First-principles data

cleavage of Si-O in Si(OH)3-OCH3 (cluster model for deposited SiO2) by H3PO4, in water, 3 further explicit waters, etchant at 1 mol/L, associative path
functional: LC-ωPBE-D3(BJ)/SMD//B3LYP-D4
remark: this method missed its lab check; in ωB97M-V/SMD it lies below a neighboring minimum, so is no barrier from that side
Gibbs free energy change at 25 °C from the separated reactants to transition state 1 (Si-O bond-forming step): 51.9 kJ mol⁻¹
G(TS3, Si-O breaking) − ΣG(isolated reactants) at 25 °C: 50.1 kJ mol⁻¹

fluorinated bixbyite Y2O3(111) surface (3.1 bridging F/nm²), Si atom (in C3H9Si; bonded to 3 C, and to O of the surface) of reacted SiMe3Cl (split into C3H9Si (on O) and Cl (on Y)), coverage 0.52 per nm²
functional: r2SCAN ΔSCF on r2SCAN+rVV10 geometries
remark: not checked against measurements; other products may be lower
Si 2p3/2 BE shift referenced to Si attached to 3 C and one Cl in chlorotrimethylsilane vapor: -1.05 eV
initial-state Si 2p3/2 binding energy shift vs. Si bonded to 3 C and Cl in gas-phase SiMe3Cl: -0.16 eV
final-state contribution to the Si 2p3/2 core-level shift vs. Si bonded to 3 C and Cl in gas-phase SiMe3Cl: -0.89 eV

monoclinic yttrium aluminum nitride (YAl3N4) in Cm, Al-site Sr (SrAl), an ordered alloy, on the 2a site with 4 N neighbours at a mean 1.96 Å
functional: r²SCAN
nearest-neighbour Sr–N distance, charge state 0: 2.38 Å
off-center distance of the Sr dopant, charge state 0: 0.14 Å
nearest-neighbour Sr–N distance, charge state -1: 2.40 Å
off-center distance of the Sr dopant, charge state -1: 0.06 Å

cubic intermetallic IrAl in Pm-3m, interstitial Ar diffusion, under 1 bar of Ar, as if the solution stayed dilute and no compound formed
functional: PBEsol + harmonic transition-state theory on rescaled r2SCAN geometries and vibrations
remark: not checked against measurements; the real crystal is probably full of vacancies, unlike this ideal one; the small cell strains the interstitial, raising its energy; the small cell strains the saddle, raising its energy
base-10 logarithm of the permeability in atoms per meter per second at 100 °C: -179.7
base-10 logarithm of the permeability in atoms per meter per second at 400 °C: -92.7
base-10 logarithm of the permeability in atoms per meter per second at 800 °C: -52.4

clean In0.5Ga0.5As(110) surface, surface In atom (bonded to 3 As, and to F of the adsorbate; 0.4 Å below the adsorbate-free surface's top heavy atom) beside reacted NF3 (split into F2N (on As) and F (on Ga and In)), coverage 0.69 per nm²
functional: PBEsol ΔSCF on r2SCAN+rVV10 geometries
remark: its lab check passed, but had no case like this; the alloy is an ordered stand-in; other products may be lower
In 3d5/2 core-level shift with respect to the substrate line: 0.30 eV

single W adatom at a densely packed step edge of Rh(100)
functional: transition-state theory on PBEsol
remark: the same calculation in r2SCAN+rVV10 missed its lab check on barriers; the adatom is metastable, as it's lower once it enters or rearranges the surface
terrace hopping rate per path at 25 °C: 1.3e-16 s⁻¹
terrace hopping rate per path at 100 °C: 6.3e-11 s⁻¹
terrace hopping rate per path at 250 °C: 0.00019 s⁻¹
terrace hopping rate per path at 400 °C: 0.73 s⁻¹

ordered Hf0.5Zr0.5O2 in Pc, Hf-site Fe (FeHf), polar orthorhombic phase, Hf and Zr in alternate (001) planes, charge +1, spin 5/2, about C1 symmetry, nucleus: Fe with 6 O at 1.86 to 2.16 Å, part of the defect and with the most spin
functional: HSE06
remark: transition-metal guests' couplings missed their lab check; a lower, rearranged state exists; the orbital term is left out, and may be large
isotropic component of the ⁵⁷Fe A tensor: -11.9 MHz
anisotropic ⁵⁷Fe hyperfine coupling constant b (A∥ = a + 2b): 2.40 MHz

bilayer of GaSe-type Ga2SeTe (Se-Ga-Ga-Te from the bottom) sliding from AbbA BccB to AbbA CaaC stacking, sites lettered from the bottom, anions in capitals
functional: rev-vdW-DF2
remark: not checked against measurements
in-plane lattice constant held at the single-layer value: 3.945 Å
change in the electrostatic potential step (top vacuum minus bottom vacuum): 62.0 mV
switchable 2D polarization (half the absolute change in out-of-plane dipole moment per unit area): 0.275 pC/m

clean Si(100)-p(2×2) buckled-dimer surface after addition of 8.5 H atoms per nm², recoil ejection of SiH2 from the surface, kick along the outward normal to the group SiH2 as a whole, which has 2 Si-Si bonds to the surface and whose Si lies 1.28 Å below the highest atom, 1.18 nm² cell at 0 K
functional: PBEsol on r2SCAN geometries
remark: the same calculation in r2SCAN missed its lab check on differences between elements' cohesive energies
rigid separation energy of neutral SiH2 from the surface (no atoms relaxed): 5.06 eV

Ti at the Σ19 (331) symmetric tilt grain boundary about [1-10] in fcc Al, 1.15 solute atoms per nm²
functional: RPBE
remark: the same calculation in r2SCAN missed its lab check
impurity segregation energy at its preferred segregation site, relative to its preferred site in bulk aluminum (negative if bound): -0.05 eV

Al2MgO4 spinel in Fd-3m, interstitial Ar (Ar_i)
functional: r2SCAN with HSE06 band edges
remark: a lower state may be missing; the carriers may be the host's own; a further charge may be stable
most positive stable charge state: 2 e
lowest thermodynamically stable charge state: 0.00 e

the reaction OH* → H* + O* on Si-terminated Mo3Si(110) precovered with 17.7 Si per nm², 1.35 nm² cell
functional: harmonic transition-state theory on RPBE//rev-vdW-DF2
remark: the surface itself rearranges; the layer rearranges into a lower form than its reference; the search may have missed a lower arrangement of the layer; the barrier may be too low, as DFT didn't follow the whole path
base-10 logarithm of the per-site reverse rate constant in s⁻¹ at 300 °C and unit coverages: 0.5

clean Mo(110) surface, C atom (in C10H9Ni; bonded to H, 2 C and Ni; one of 4 alike) of reacted NiCp2 (split into C10H9Ni (on Mo) and H (on Mo)), coverage 0.89 per nm²
functional: r2SCAN+rVV10
remark: other products may be lower
d_C-H: 1.08 Å
smallest bond length d(C–C): 1.43 Å
upper end of the C–C bond-length range: 1.44 Å
d_C-Ni: 1.99 Å
z − z(top heavy atom of the adsorbate-free surface): 3.2 Å

first transition state in the aqueous cleavage of the Si-O bond of SiF3-OZr(OH)3 (a cluster model of a silicate of Zr) by water, 3 further explicit waters, in pure water, associative path; at this point: Si-O forms and H transfer
functional: B3LYP-D4/C-PCM
length of the Si–O bond to the leaving group: 1.609 Å
magnitude of the imaginary vibrational frequency: 567 1/cm
Si···O distance for the bond being formed: 1.903 Å
angle between the incoming and leaving groups at the reaction center: 89 °

ZrO2 in the antipolar orthorhombic phase, space group Pbca (No. 61), clamped to the polar phase's (011) plane at 0% biaxial strain, in its own lowest orientation
functional: HSE06 on r2SCAN+rVV10 geometries
remark: not checked against measurements
computed band-gap energy: 5.48 eV

Al vacancy near the interface of Al0.5Ga0.5N strained in-plane to the GaN(0001) lattice, 4.1 Å into the Al0.5Ga0.5N from interface 1, the Ga face, (0001), of GaN against Al0.5Ga0.5N, at a site bonded to 4 N
functional: HSE06
remark: one site in one model; a metastable level; a broken-symmetry spin state; this method missed its lab check
ET,vert(+1→0) − EV(GaN): 1.08 eV
Franck-Condon relaxation energy in charge state 0 after the vertical transition from +1: 0.37 eV
ET,vert(0→+1) − EV(GaN): 0.35 eV
Franck-Condon relaxation energy in charge state +1 after the vertical transition from 0: 0.36 eV
ΔQ (+1/0): 1.4 amu^½ Å

monoclinic Ga2O3, complex of O-site S and an O vacancy (SO–VO), on the O site with 3 Ga neighbours at a mean 1.91 Å and the O site with 4 Ga neighbours at a mean 2.01 Å, net spin 0 μB at charge +2 and 1 μB at charge +1, in a metastable form at charge +1
functional: HSE06
remark: one charge is never the lowest (negative U); from an extrapolated curve; such values missed their lab check
Franck–Condon relaxation energy in charge state +1 after a vertical transition from charge state +2: 0.82 eV
Huang–Rhys factor in charge state +1, starting from the geometry of charge state +2: 29

V_O defect in the interface region of a-Al2O3 on a-SiO2, 1.7 Å into the amorphous SiO2 from interface 1
functional: r²SCAN
remark: one site in one model; the same calculation in HSE06 missed its lab check
defect level (+2/0) above EV of a-Al2O3: 1.80 eV

SiO2(101) (α-cristobalite, 4.9 single silanols/nm²), band of the antisymmetric Si-O stretch of O bonded to two Si (one mode per cell) at the reacting site after the step O-H* + SiMe3(NC4H8) → O-SiMe2(NC4H8)* + CH4, 1.6 nm² cell
functional: PBEsol
remark: not checked against measurements; the product may have lower forms; rough, from few k-points
IIR per cell (in-plane, x + y): 130 km/mol

amorphous In-Ga-Zn oxide (In:Ga:Zn = 1:2:1), Ga atom (neighbours O at 1.89, 1.90, 1.92, 1.93 and 1.94 Å; nearest metal Ga at 3.03 Å; 2.58 Å from the defect) at interstitial H (charge +1; as a hydroxyl; nearest metals Ga at 2.3 Å, Ga at 2.6 Å, In at 2.7 Å, Ga at 2.8 Å and In at 3.0 Å)
functional: HSE06 on r2SCAN geometries
remark: such values missed their lab check; a learned potential made the glass
quadrupole interaction constant C_Q of the ⁷¹Ga nucleus: 17.1 MHz
asymmetry parameter of the nuclear quadrupole interaction: 0.08

cubic C in Fd-3m, substitutional Fe impurity (FeC), charge +1, spin 1/2, about D2d symmetry, nucleus: Fe with 4 C at 1.75 Å, part of the defect and with the most spin
functional: PBEsol on HSE06 geometries
remark: transition-metal guests' couplings missed their lab check; not a gapped ground state in this method; the orbital term is left out, and may be large
isotropic component of the ⁵⁷Fe A tensor: -4.34 MHz
anisotropic ⁵⁷Fe hyperfine coupling constant b (A∥ = a + 2b): 3.95 MHz

nitrogen incorporated in place of oxygen in an amorphous Ga-Zn-O network (Ga-to-Zn ratio of 5 to 1), mean over 11 sites with 3 Ga around the replaced O
functional: HSE06
remark: a learned potential made the glass; not checked against measurements, and a related check on crystals missed; a single hole may be bound too weakly
(+/0) charge transition level below the CBM: 1.57 eV
(0/−) charge transition level below the CBM: 1.53 eV
(+/0) charge transition level above the VBM: 1.84 eV
(0/−) charge transition level above the VBM: 1.88 eV

In2O3 (amorphous), 11 non-hydroxyl O atoms (those within 4 Å of the defect) at interstitial H (charge -1; as a hydroxyl; nearest metals In at 2.5 Å, In at 2.6 Å, In at 2.8 Å, In at 2.9 Å and In at 3.3 Å)
functional: r²SCAN
remark: not checked against measurements; a learned potential made the glass; it may ionize in a larger cell; metals trap two of the electrons, and in HSE06 such forms are almost never as stable as charge +1; without the cell's charged background, about 0.2 eV higher per unit of positive charge
average initial-state O 1s BE shift vs. the same atoms in the defect-free cell: -0.25 eV

the reaction CH2C* → CHC* + H* on Al/Cu-terminated η2-CuAl(001) (axes b < c < a)
functional: harmonic transition-state theory on r2SCAN+rVV10//rev-vdW-DF2
remark: the same calculation in rev-vdW-DF2 missed its lab check on barriers
decadic logarithm of the forward rate coefficient in s⁻¹ at 200 °C: 3.3
decadic logarithm of the forward rate coefficient in s⁻¹ at 300 °C: 5.0
decadic logarithm of the forward rate coefficient in s⁻¹ at 400 °C: 6.2
base-10 logarithm of the per-site reverse rate constant in s⁻¹ at 300 °C and unit coverages: 7.4